Computed values

Task: estimate the DFT-PBE result for LiBi2NbO6 in #6 (+2% biaxial strain in the (010) plane).
Answer: conduction-band effective mass 1.07 mₑ